Computed values

compound & symmetry & system & functional & remark & result \\
\hline
gas-phase reaction Ir(EtCp)(cod) → IrH(cod) + cyclo[C(CHCH3)CHCHCHCH] & - & cod: 1,5-cyclooctadiene & ωB97M(2)//PBE0-D3(BJ) & not checked against measurements & reaction enthalpy at 298 K 381.4 kJ/mol \\
c-silicon & - & Ni substitutional, charge -1, spin 1/2, about Cs symmetry, nucleus: Ni with 4 Si at 2.23 to 2.27 Å, part of the defect and with the most spin & r²SCAN on HSE06 geometries & transition-metal guests' couplings missed their lab check; not the lowest state that a search found; the ground state is unsure; much of the isotropic part may be the PAW potential's error; the orbital term is left out, and may be large & isotropic ⁶¹Ni hyperfine coupling a 14.5 MHz \\
reaction Zn(SiH3)2(g) + e⁻ → Zn(SiH3)⁺(g) + SiH3⁻(g) + e⁻ & - & - & PBE0-D3(BJ)//ωB97X-D3(BJ) & not checked against measurements & thermochemical threshold energy at 0 K 8.33 eV \\
substitutional Pt at a top-layer Si site of the Si-terminated C54-TiSi2(111) surface & - & a < b < c setting & RPBE on rescaled rev-vdW-DF2 geometries & the same calculation in rev-vdW-DF2 missed its lab check on pure metals; the clean surface is partly reconstructed; metastable, as the impurity lies lower away from the site & substitution energy (Pt taken from solid Pt, Si returned to solid Si) 0.02 eV; segregation energy (from the like site 4.4 Å deep, negative if this site is favored) -0.19 eV \\
polar orthorhombic (Pca21) Hf0.75Zr0.25O2 & - & zero stress, single Hf24Zr8O64 SQS, single domain, axis 1 ∥ long axis, axis 3 ∥ P (fluorite reference) & r²SCAN+rVV10 & not checked against measurements & elastic constant C11 405 GPa; elastic constant C22 412 GPa; elastic constant C33 400 GPa; elastic constant C23 133 GPa; elastic constant C13 118 GPa; elastic constant C12 157 GPa \\
Si4O5N2 with an amorphous structure & - & one NH3 molecule & transition-state theory on rev-vdW-DF2 on r²SCAN+rVV10 geometries & not checked against measurements; a learned potential made the glass; uncertain by an order of magnitude or more; a real film may be far more permeable; in some cells a lower path may be missing, or one of the path's saddles is unconfirmed, so the barrier may be too low & log10 of the permeability in mol/(m s Pa) (dilute gas, 200 °C, median over 5 cells) -27.2; log10 of the permeability in mol/(m s Pa) (dilute gas, 400 °C, median over 5 cells) -23.8; log10 of the permeability in mol/(m s Pa) (dilute gas, 900 °C, median over 5 cells) -20.2 \\
NbCl5 on an initially clean (110) surface of NiAl & - & molecular adsorption, coverage 1.08 nm⁻² & r²SCAN+rVV10 & - & net Bader charge on the adsorbate -1.64 e; work function change on adsorption 0.84 eV; magnitude of the adsorbate's Hirshfeld spin moment 1.05 μB \\
an extra Bi atom in amorphous Si3N4 & - & charge +3, Fermi level at mid-gap, mean over cells' lowest sites & DD-PBE0 on r²SCAN geometries & not checked against measurements; a learned potential made the glass; the guest binds to a flaw of the glass in some cells & solution energy (against a free Bi atom) 2.35 eV \\
Cu(111) (clean surface) & - & reaction RuCp2 → Ru(C5H5)* + C5H5* (RuCp2 = bis(cyclopentadienyl)ruthenium), 10 Pa gas pressure, 0.88 nm² cell & transition-state theory on r²SCAN+rVV10 & this method missed its lab check on sticking probabilities; the saddle may be that of another motion; with estimated vibrations & log10 of the net rate per site in s⁻¹, ignoring competing reactions (150 °C) -20.2; log10 of the net rate per site in s⁻¹, ignoring competing reactions (250 °C) -16.3; log10 of the net rate per site in s⁻¹, ignoring competing reactions (350 °C) -13.6; log10 of the net rate per site in s⁻¹, ignoring competing reactions (450 °C) -11.6 \\
attack by water, facilitated by aqueous H2PO4⁻, that cleaves the Si–N linkage of a Si(NHSiH3)2(OH)-NHSiH3 cluster representing silicon nitride & - & microsolvated by 3 extra waters, 1 mol/L etchant, associative route & ωB97M-V/SMD//B3LYP-D4 & this method missed its lab check & Gibbs energy of the reactant complex relative to the separated reactants (25 °C) 18.7 kJ/mol; Gibbs energy of the first transition state relative to the separated reactants (Si-O forms, 25 °C) 75.9 kJ/mol; Gibbs energy of the first intermediate relative to the separated reactants (adduct, 25 °C) 62.2 kJ/mol; Gibbs energy of the second transition state relative to the separated reactants (H transfer, 25 °C) 63.1 kJ/mol; Gibbs energy of the second intermediate relative to the separated reactants (adduct, 25 °C) 35.9 kJ/mol; Gibbs energy of the product complex relative to the separated reactants (25 °C) -10.7 kJ/mol \\
reaction of Al(C2H5)* with H* forming Al* and C2H6* on Al/Rh-terminated RhAl(110) & - & - & r²SCAN+rVV10//rev-vdW-DF2 & this method puts whole depositions too far uphill & reaction energy (each species adsorbed separately) 0.71 eV \\
amorphous InGaO_x (In/Ga = 1/2) & - & O atom (bonded to 2 In and 1 Ga; to 2 In and 2 Ga without the defect; 3.71 Å from the defect) at an O vacancy holding one H (charge -1; as H on metal; the missing O was bonded to 2 In and 1 Ga; nearest metals Ga at 1.5 Å, In at 2.0 Å, In at 2.4 Å, Ga at 3.0 Å and Ga at 3.4 Å) & DFT (r2SCAN) & not checked against measurements; a learned potential made the glass; metals trap two of the electrons, and in HSE06 such forms are almost never as stable as charge +1; without the cell's charged background, about 0.2 eV higher per unit of positive charge; with the core hole its sign may differ & initial-state O 1s binding-energy shift (relative to its element's mean in the defect-free film) -0.85 eV; initial-state O 1s binding-energy shift (relative to the same atom without the defect) -0.34 eV \\
free-standing phosphorene monolayer with Bi at one P site & - & - & r²SCAN+rVV10 & not checked against measurements & formation energy when neutral (from solid Bi and black P) 0.60 eV; formation energy when neutral (with P from the monolayer itself and the rest from the elements) 0.69 eV \\
an isolated pair of neutral Cd and Sb atoms & - & lowest electronic state found & scalar-relativistic r²SCAN & - & energy of the next electron configuration found above the lowest (0.8 Å apart) 0.17 eV; energy of the next electron configuration found above the lowest (0.9 Å apart) 0.95 eV; energy of the next electron configuration found above the lowest (1.2 Å apart) 0.32 eV; energy of the next electron configuration found above the lowest (1.3 Å apart) 0.39 eV; energy of the next electron configuration found above the lowest (1.4 Å apart) 0.88 eV; energy of the next electron configuration found above the lowest (2 Å apart) 0.87 eV \\
β-silicon nitride & #176 & interstitial Fe (Fe_i) diffusion, path: the lowest for long-range travel along one line, charge 0 & DFT (r2SCAN) & the supercell may bias an open shell's anisotropy; not checked against measurements & migration barrier at a hydrostatic volume change of -1.5% 0.404 eV; migration barrier at a hydrostatic volume change of +1.5% 0.329 eV; migration barrier at -2% biaxial strain in the (001) plane 0.496 eV; migration barrier at +2% biaxial strain in the (001) plane 0.221 eV; migration barrier at -1% strain under uniaxial stress along [100] in the most favourable orientation 0.373 eV; migration barrier at +1% strain under uniaxial stress along [100] in the most favourable orientation 0.325 eV \\
HfCp(NH) adsorbed on Hf/N-terminated HfN(100) & - & - & r²SCAN+rVV10//rev-vdW-DF2 & the same calculation in rev-vdW-DF2 missed its lab check; the program warned about an electronic state & formation energy (against Hf(s), CH4(g), NH3(g) and H2(g)) 3.31 eV \\
gaseous Nb(NtBu)H2⁻ & - & triplet, anion of: (tert-butylimido)dihydridoniobium & ωB97X-D3(BJ) & - & Nb-N distance 1.789 Å; Nb-H distance (center to ligand) 1.904 Å; H-Nb-H angle 125 degrees; smallest H-Nb-N angle 117 degrees; largest H-Nb-N angle 118 degrees \\
the aqueous cleavage of the Si-H bond of Si(OSiH3)3-H (a cluster model of silicon's native oxide) by H2F3⁻ & - & 3 further explicit waters, etchant at 1 mol/L, associative path & ωB97M-V/SMD//B3LYP-D4 & this method missed its lab check & electronic energy of the reactant complex relative to the separated reactants -34.2 kJ/mol; electronic energy of the first transition state relative to the separated reactants (Si-F forms and 2 H transfers) -9.5 kJ/mol; electronic energy of the first intermediate relative to the separated reactants (adduct) -38.2 kJ/mol; electronic energy of the second transition state relative to the separated reactants (Si-F forms and H transfer) -9.0 kJ/mol; electronic energy of the second intermediate relative to the separated reactants (adduct) -36.5 kJ/mol; electronic energy of the third transition state relative to the separated reactants (Si-H breaks and 3 H transfers) -4.9 kJ/mol \\
T-phase (P42/nmc) Hf0.5Zr0.5O2 (112) film with 8 layers of metal ions and vacuum on both sides & - & (hkl) in the 3.6 × 3.6 × 5.2 Å cell setting, Hf/Zr ordered in alternate planes, in-plane εxx = εyy = -1.5%, no adsorbates & HSE06 on r²SCAN+rVV10 geometries & not checked against measurements & surface energy (mean of both faces, relative to the equally strained crystal) 1.57 J/m²; energy relative to the bulk monoclinic (P21/c) phase without strain 574.6 meV per cation; energy of the equally strained crystal that it was cut from relative to the bulk monoclinic (P21/c) phase without strain 138.0 meV per cation; magnitude of the difference between its faces' vacuum levels 0.05 eV \\
FeSi-type cobalt monosilicide & - & Fe at the Co position & DFT (r2SCAN) & not checked against measurements & relaxation volume 1.5 Å³; local moment on the solute 1.0 μB; change in the total moment from the defect 2.1 μB; slope of the formation energy with tensile biaxial strain in the (001) plane -28 meV/%; slope of the formation energy with tensile strain under uniaxial stress along [100] -10 meV/% \\
amorphous InGaZnO4 with a low mass density of 4.75 g cm⁻³ & - & O atom (bonded to 2 In and 1 Zn; 3.63 Å from the defect) at interstitial H (charge -1; as a hydroxyl; nearest metals In at 2.7 Å, In at 2.8 Å, In at 2.8 Å, Ga at 2.8 Å and Ga at 2.9 Å) & DFT (r2SCAN) & such values missed their lab check; a learned potential made the glass; it may ionize in a larger cell; metals trap two of the electrons, and in HSE06 such forms are almost never as stable as charge +1; includes a lasting rearrangement of the glass & quadrupole coupling C_Q of ¹⁷O 5.28 MHz; field-gradient asymmetry η 0.41 \\
the reaction MoOCl4(g) + 2 Si2Cl6(g) + 5 H2(g) → MoSi2(s) + SiCl4(g) + SiCl3OH(g) + 9 HCl(g) & - & - & rev-vdW-DF2 & this method missed its lab check, putting depositions too far uphill & electronic reaction energy 2.04 eV; reaction free energy with each gas at 1 bar (200 °C) -0.04 eV; reaction free energy with each gas at 1 bar (300 °C) -0.48 eV; reaction free energy with each gas at 1 bar (400 °C) -0.92 eV \\
CsCl-type PdLu & - & grain-boundary-free, perfectly rough surfaces (p = 0), orientationally averaged & PBEsol + a Boltzmann size-effect model & not checked against measurements; its bulk resistivity comes from a calculation that missed its lab check; the phonons aren't converged & thin-film resistivity at 295 K (5 nm thick) 16.3 μΩ cm; thin-film resistivity at 295 K (10 nm thick) 12.1 μΩ cm; thin-film resistivity at 295 K (20 nm thick) 9.90 μΩ cm; thin-film resistivity at 295 K (50 nm thick) 8.64 μΩ cm \\
[Ti(HCO3)(OH)3(H2O)2]⁰(aq) & - & distorted octahedral, singlet, ligand bound by 1 O, protonated at O; ligand, in any protonation state: carbonate & B3LYP-D4/C-PCM with no outer waters & - & O-H bond length of the most positive H 0.971 Å; zero-point energy 302.9 kJ/mol; coordination number of Ti 6 \\
rutile-phase TiO2 containing 1 Y and 1 Sb in place of Ti atoms per 8 formula units & - & lowest-energy configuration found, zero stress, space group C2/m, axes of the ideal rutile cell with a ≤ b & r²SCAN+rVV10 & not checked against measurements & lattice constant a 4.677 Å; lattice constant b 4.677 Å; lattice constant c 3.062 Å; volume per formula unit 33.48 Å³; largest deviation of a cell angle from 90° 1.6 degrees \\
Al-terminated CsCl-type NiAl(100) under a thin melt-quenched Al2O3 layer & - & layer of 50 atoms per nm², mean of 2 samples, 131 Å² surface cell & PBEsol + Boltzmann transport & the same calculation in r2SCAN missed its lab check on pure metals; a learned potential made the layer & diffuseness 1 - p of electron scattering (share of drift momentum lost, 0 if specular) 0.676; added resistivity times thickness per surface of a thick film 7.74 μΩ cm nm \\
single interstitial Mo atom in a-GeSe2 & - & charge state 0, averaged over cells & PBEsol on r²SCAN geometries & not checked against measurements; a learned potential made the glass; the guest binds to a flaw of the glass in some cells; a lower path may be missing; a saddle is unconfirmed & barrier to migrate 10 Å from its lowest site 2.79 eV \\
rupture of the Y–O linkage of Y(OH)2(H2O)–OSi(OH)3 (a molecular model of yttrium silicate) on reaction with HF in water & - & extra explicit waters: 3, etchant: 1 M, path: new group binds to the metal first & ωB97M-V/SMD//B3LYP-D4 & this method missed its lab check; the change with temperature is unreliable; the metal has fewer neighbors than in many solids, so may react far more easily than its film; the metal may hold too few waters; ωB97M-V's barriers on metals are below measured ones; forms with a further bridge, which can be much lower, were left out & Gibbs energy barrier at 80 °C (largest rise from the reactants or any minimum reached first) 47.7 kJ/mol; log10 of the Eyring rate per bond in s⁻¹ (80 °C, 1 mol/L of etchant) 5.8 \\
clean TiN(100) slab & - & O atom (bonded to H, and to Ti of the surface) of intact adsorbed OH, surface coverage 0.86 nm⁻² & r²SCAN ΔSCF on r²SCAN+rVV10 geometries & not checked against measurements & core-level O 1s binding-energy shift (relative to O bonded to 2 H in gaseous H2O, after adding the adsorbate-free surface's work function) -6.01 eV; initial-state part of the O 1s shift (relative to O bonded to 2 H in gaseous H2O, after adding the adsorbate-free surface's work function) -1.55 eV; final-state (screening) part of the O 1s shift (relative to O bonded to 2 H in gaseous H2O, after adding the adsorbate-free surface's work function) -4.46 eV \\
Si2N2O with an amorphous structure & - & one Kr atom, deepest energy well in a single cell, centered 2.63 Å from the closest atom of the undisturbed matrix, with a closest contact of 2.82 Å between Kr and O & rev-vdW-DF2 on r²SCAN+rVV10 geometries & not checked against measurements; a learned potential made the glass & solution energy (from the free gas, negative if bound) 0.46 eV \\
monoclinic hafnium oxide & - & Re at the Hf position, M_tot = 2 μ_B at q = +1, M_tot = 3 μ_B at q = 0 & hybrid DFT (HSE06) & a lower electronic state was found; the host also self-traps holes; from an extrapolated curve; such barriers missed their lab check, and real ones can be far lower & classical capture barrier from the configuration-coordinate curves (hole capture at charge 0) 0.59 eV \\
gaseous AlH(nPr) & - & name: hydrido(propyl)aluminium & binary-encounter-Bethe (BEB) theory on Hartree-Fock orbitals with an ωB97M-V threshold & not checked against measurements & total electron-impact ionization cross section at 50 eV 11.9 Å²; total electron-impact ionization cross section at 70 eV 12.2 Å²; total electron-impact ionization cross section at 100 eV 11.5 Å²; total electron-impact ionization cross section at 200 eV 8.75 Å²; total electron-impact ionization cross section at 500 eV 4.97 Å²; total electron-impact ionization cross section at 1000 eV 2.97 Å² \\